{"compound": "TiNi4Rh", "space_group": "P6/mmm, #191", "method": "DFT (r2SCAN)", "mean atomic spin moment of nickel including its induced spin density [Bohr magnetons]": 0.36}
{"compound": "Sr2Cu4GaSn3", "space_group": "P-4m2, #115", "method": "DFT (r2SCAN)", "hyperbolic window width [eV]": 0.00, "mean imaginary dielectric constant ε₂ due to interband transitions at wavelengths of 800 to 2500 nm": 26}
{"compound": "C12H19Cl3O3Si2", "space_group": "P-1", "method": "r²SCAN + spin-orbit coupling", "band gap E_g including spin-orbit coupling (r2SCAN) [eV]": 4.14}
{"compound": "Ti2Ta3B6", "space_group": "Cmmm, #65", "method": "DFT (r2SCAN)", "heat of formation [eV per atom]": -0.94}
{"compound": "C16H14Br2S2", "space_group": "P1, #1", "method": "r²SCAN+rVV10 shifted to the HSE06 gap", "photon energy hν at the 1 per micron onset of direct absorption [eV]": 4.11, "calculated excess of the optical onset over the energy gap [eV]": 0.10, "photon energy hν at the 10 per micron onset of direct absorption [eV]": 4.71, "direct contribution to the absorption coefficient at 589 nm [per μm]": 0.00, "theoretical maximum power conversion efficiency of a 0.5 μm thick solar cell from direct absorption [%]": 0.0}
{"compound": "ordered YSb0.5As0.5", "space_group": "P63/mmc, #194", "method": "r²SCAN+rVV10", "d_NN(Y–As) [Å]": 2.92, "d_NN(Y–Sb) [Å]": 3.10}
{"compound": "ScCo2SiC", "space_group": "Cmcm, #63", "method": "DFT (r2SCAN)", "mean imaginary dielectric constant ε₂ due to interband transitions at wavelengths of 800 to 2500 nm": 27}
{"compound": "LiTlPbO4", "space_group": "Imma, #74", "method": "DFT (r2SCAN)", "E_hull [meV per atom]": 24, "cohesion energy [eV per atom]": 3.69, "mass per unit volume [g cm⁻³]": 7.98, "ΔE_f with SOC [eV per atom]": -1.093}